MgCd2ZnS4 (P3m1) (+2% uniaxial strain along [1-100]) was studied in r2SCAN, where its V/N equals 23 Å3/atom. NbWSSe3 (P3m1) (+3% biaxial strain in the (0001) plane) was studied in GFN1-xTB (tight binding), where its density of electronic states g(E) within roughly 0.2 eV on either side of the Fermi level equals 0.830 states/eV per atom, its strain energy equals 16.11 meV atom⁻¹ and its mean in-plane stress σ∥ (positive = tensile) equals 4.474 GPa.